Computed values

formula  case  functional  remark  result
HfO2:Sr (Pca2₁, 3.12% cation-site substitution, 1.56% of O sites vacant for charge balance)  (111) film at -2% biaxial strain, one quasi-random Hf31SrO63 cell, single domain, axis 1 the long one and 3 along the polarization as counted from fluorite  DFT (LDA)  not checked against measurements  piezoelectric constant d33,f of a clamped film (along its normal) -3.08 pm/V
polar orthorhombic (Pca21) ZrO2 with La on 6.25% of the cation sites, Ge on 3.12% of the cation sites and compensating vacancies on 1.56% of the O sites  stress-free, one quasi-random Zr29La2GeO63 cell, single domain, axis 1 the long one and 3 along the polarization as counted from fluorite  DFT-PBEsol  not checked against measurements  piezoelectric constant d33,f of a clamped film (along c) -3.02 pm/V
wurtzite AlN with B on 16.7% of the cation sites  (0001) film at -1% biaxial strain, one quasi-random Al40B8N48 cell, single domain  r2SCAN+rVV10  this method missed its lab check; functionals disagree widely  piezoelectric constant d33,f of a clamped film (along its normal) 1.81 pm/V
wurtzite-type GaN with calcium substituted on 16.7% and hafnium on 16.7% of the cation sites  (0001) film at 0% biaxial strain, one quasi-random Ga32Ca8Hf8N48 cell, single domain  DFT (LDA)  the same calculation in r2SCAN+rVV10 missed its lab check  piezoelectric constant d33,f of a clamped film (along its normal) 6.82 pm/V
La-substituted wurtzite GaN (33.3% cation-site substitution)  (0001) film at -1% biaxial strain, one quasi-random Ga32La16N48 cell, single domain  DFT (LDA)  the same calculation in r2SCAN+rVV10 missed its lab check  piezoelectric constant d33,f of a clamped film (along its normal) 2.95 pm/V
B-substituted wurtzite GaN (4.17% cation-site substitution)  (0001) film at +1% biaxial strain, one quasi-random Ga46B2N48 cell, single domain  DFT-PBEsol  the same calculation in r2SCAN+rVV10 missed its lab check  piezoelectric constant d33,f of a clamped film (along its normal) 2.23 pm/V
HfO2:Ba (Pca2₁, 3.12% cation-site substitution, 1.56% of O sites vacant for charge balance)  (001) film at 0% biaxial strain, one quasi-random Hf31BaO63 cell, single domain, axis 1 the long one and 3 along the polarization as counted from fluorite  DFT-r2SCAN  not checked against measurements  piezoelectric constant d33,f of a clamped film (along its normal) -3.37 pm/V
ZrO2:Gd (Pca2₁, 6.25% cation-site substitution, 1.56% of O sites vacant for charge balance)  (001) film at -3% biaxial strain, one quasi-random Zr30Gd2O63 cell, single domain, axis 1 the long one and 3 along the polarization as counted from fluorite  DFT-r2SCAN  not checked against measurements; functionals disagree widely  piezoelectric constant d33,f of a clamped film (along its normal) 1.58 pm/V
polar o-phase (Pca21) HfO2 containing uncompensated O vacancies at a site concentration of 3.12%  (111) film at -2% biaxial strain, Hf32O62 cell, single domain, axis 1 the long one and 3 along the polarization as counted from fluorite  DFT-PBEsol  not checked against measurements  piezoelectric constant d33,f of a clamped film (along its normal) -2.42 pm/V
polar orthorhombic (Pca21) HfO2 with Ca on 3.12% of the cation sites and compensating vacancies on 1.56% of the O sites  (111) film at +3% biaxial strain, one quasi-random Hf31CaO63 cell, single domain, axis 1 the long one and 3 along the polarization as counted from fluorite  DFT-r2SCAN  not checked against measurements; functionals disagree widely  piezoelectric constant d33,f of a clamped film (along its normal) 1.31 pm/V
wurtzite-type AlN with calcium substituted on 8.33% and silicon on 8.33% of the cation sites  (0001) film at +1% biaxial strain, one quasi-random Al40Ca4Si4N48 cell, single domain  DFT-PBEsol  the same calculation in r2SCAN+rVV10 missed its lab check  piezoelectric constant d33,f of a clamped film (along its normal) 6.35 pm/V
polar orthorhombic (Pca21) HfO2 with Gd on 6.25% of the cation sites and compensating vacancies on 1.56% of the O sites  (111) film at -2% biaxial strain, one quasi-random Hf30Gd2O63 cell, single domain, axis 1 the long one and 3 along the polarization as counted from fluorite  r2SCAN+rVV10  not checked against measurements  piezoelectric constant d33,f of a clamped film (along its normal) -3.28 pm/V
Hf0.5Zr0.5O2:Be (Pca2₁, 3.12% cation-site substitution, 1.56% of O sites vacant for charge balance)  (111) film at +2% biaxial strain, one quasi-random Zr16Hf15BeO63 cell, single domain, axis 1 the long one and 3 along the polarization as counted from fluorite  DFT-r2SCAN  not checked against measurements  piezoelectric constant d33,f of a clamped film (along its normal) 2.63 pm/V
La-substituted wurtzite AlN (33.3% cation-site substitution)  (0001) film at +3% biaxial strain, one quasi-random Al32La16N48 cell, single domain  DFT (LDA)  the same calculation in r2SCAN+rVV10 missed its lab check  piezoelectric constant d33,f of a clamped film (along its normal) 7.54 pm/V
polar orthorhombic (Pca21) HfO2 with Al on 12.5% of the cation sites and compensating vacancies on 3.12% of the O sites  (001) film at 0% biaxial strain, one quasi-random Hf28Al4O62 cell, single domain, axis 1 the long one and 3 along the polarization as counted from fluorite  r2SCAN+rVV10  not checked against measurements; a more distorted form of the stress-free polar phase is lower  piezoelectric constant d33,f of a clamped film (along its normal) -7.13 pm/V
silicon-doped Pca2_1 HfO2 (6.25% of cation sites) with the dopants filling neighbouring cation planes perpendicular to the polar c axis successively  stress-free, Hf30Si2O64 cell, single domain, axis 1 the long one and 3 along the polarization as counted from fluorite  DFT-r2SCAN  not checked against measurements  piezoelectric constant d33,f of a clamped film (along c) -3.58 pm/V
wurtzite-type AlN with zinc substituted on 8.33% and titanium on 8.33% of the cation sites  (0001) film at -1% biaxial strain, one quasi-random Al40Zn4Ti4N48 cell, single domain  r2SCAN+rVV10  this method missed its lab check  piezoelectric constant d33,f of a clamped film (along its normal) 4.19 pm/V
In-substituted wurtzite GaN (16.7% cation-site substitution)  (0001) film at -1% biaxial strain, one quasi-random Ga40In8N48 cell, single domain  r2SCAN+rVV10  this method missed its lab check  piezoelectric constant d33,f of a clamped film (along its normal) 2.03 pm/V
polar orthorhombic (Pca21) Hf0.5Zr0.5O2 with Ba on 3.12% of the cation sites and compensating vacancies on 1.56% of the O sites  (111) film at +3% biaxial strain, one quasi-random Zr16Hf15BaO63 cell, single domain, axis 1 the long one and 3 along the polarization as counted from fluorite  DFT-PBEsol  not checked against measurements; functionals disagree widely  piezoelectric constant d33,f of a clamped film (along its normal) -0.53 pm/V
HfO2:Al (Pca2₁, 6.25% cation-site substitution, 1.56% of O sites vacant for charge balance)  (111) film at -2% biaxial strain, one quasi-random Hf30Al2O63 cell, single domain, axis 1 the long one and 3 along the polarization as counted from fluorite  r2SCAN+rVV10  not checked against measurements; the polar phase is strongly distorted  piezoelectric constant d33,f of a clamped film (along its normal) -4.03 pm/V
ZrO2:Ca (Pca2₁, 9.38% cation-site substitution, 4.69% of O sites vacant for charge balance)  stress-free, one quasi-random Zr29Ca3O61 cell, single domain, axis 1 the long one and 3 along the polarization as counted from fluorite  DFT (LDA)  not checked against measurements; the polar phase is strongly distorted; functionals disagree widely  piezoelectric constant d33,f of a clamped film (along c) -2.71 pm/V
Hf0.5Zr0.5O2:Gd (Pca2₁, 6.25% cation-site substitution, 1.56% of O sites vacant for charge balance)  (111) film at 0% biaxial strain, one quasi-random Hf15Zr15Gd2O63 cell, single domain, axis 1 the long one and 3 along the polarization as counted from fluorite  DFT-PBEsol  not checked against measurements  piezoelectric constant d33,f of a clamped film (along its normal) -2.10 pm/V
HfO2:Nd (Pca2₁, 6.25% cation-site substitution, 1.56% of O sites vacant for charge balance)  (111) film at 0% biaxial strain, one quasi-random Hf30Nd2O63 cell, single domain, axis 1 the long one and 3 along the polarization as counted from fluorite  r2SCAN+rVV10  not checked against measurements  piezoelectric constant d33,f of a clamped film (along its normal) -2.65 pm/V
polar orthorhombic (Pca21) ZrO2 with Mg on 3.12% of the cation sites and compensating vacancies on 1.56% of the O sites  (001) film at +1% biaxial strain, one quasi-random Zr31MgO63 cell, single domain, axis 1 the long one and 3 along the polarization as counted from fluorite  r2SCAN+rVV10  not checked against measurements  piezoelectric constant d33,f of a clamped film (along its normal) -5.05 pm/V